Calculated properties

Formula & Space group & Case & Theory & Surface energy per unit area [J/m²] \\
\hline
(1 1 0)-oriented monoclinic Sc3Te2Se2 surface & C2/m & 11.1 Å thick layer & r²SCAN & 0.64 \\